At the r2SCAN+U level, MgAl2O4 spinel (space group Fd-3m) shows a bulk modulus B_0 of 201 GPa. In the lab, MgAl2O4 (Fd-3m) shows a bulk modulus of 202 GPa (spinel).
According to r2SCAN, Heusler Ni2MnSb (space group Fm-3m) has a net magnetic moment μ of 1.08 μB per atom. As measured, Ni2MnSb (Fm-3m) has a saturation moment per atom of 0.825 μB.
According to r2SCAN+rVV10, the (013) surface of Pb2AuI7 (space group P-1) has a surface energy σ of 0.28 J/m2.
According to r2SCAN+rVV10, EuO₄Sr₃ (space group Cmmm, No. 65) has a bulk modulus B_0 of 99 GPa.
According to r2SCAN, MgO₃Zr (space group R3c, No. 161) has a D_calc of 4.73 g/cc, a decomposition energy (negative if stable) of 48 meV per atom and a cohesive energy per atom of 6.57 eV atom⁻¹.
According to r2SCANh, Ag₁₂Al₁₁BiS₁₂Se₁₂ (space group P1, No. 1) has a cell volume per atom of 23.3 Å³ per atom.
According to the study of doping limits (r2SCAN, against HSE06's band edges), T2-Al₂C₂Mg has an n-type doping limit below the conduction band minimum of 0.22 eV and a p-type pinning level E_pin − E_VBM of -0.09 eV.
According to r2SCAN+rVV10, O₉Ti₂V₄ (space group P-3c1, No. 165) has an enthalpy of formation of -2.96 eV atom⁻¹.
At the r2SCAN level, the (001) face of Fe₃GaPt₄ (space group P4/mmm, No. 123) shows a surface energy σ of 1.79 J/m2.
According to r2SCAN+rVV10, CuGaSe₂ (space group Pna2₁, No. 33) has a modulus of elasticity in shear of 32 GPa and an E-modulus of 83 GPa.
At the the study of a defect (r2SCAN, against HSE06's band edges) level, a Sc substitutional on Si in O₃SiSr (space group Pm-3m, No. 221) shows a defect formation enthalpy at mid-gap E_F under the growth conditions most favourable to the defect of -1.14 eV.
According to r2SCANh, Ag₈Cd₃Ga₈PbS₃₂Zn₁₂ (space group P1, No. 1) has a net magnetic moment μ of 0.00 μB per atom.
According to r2SCAN, Ba₃O₁₅Ra₂Ta₄ (space group P-3m1, No. 164) has a cell volume per atom of 14.7 Å³ per atom.
According to r2SCAN+U, B₂FeInO₆ (space group R-3, No. 148) has a D_calc of 4.91 g/cc and a decomposition energy (negative if stable) of 3 meV per atom.
At the r2SCAN level, AlCuGa₁₄O₂₄ (space group P1, No. 1) shows an enthalpy of formation of -2.06 eV atom⁻¹.
According to r2SCAN, the (311) face of FeRu₁₆Si₁₅ (space group Fm-3m, No. 225) has a surface energy σ of 2.31 J/m2.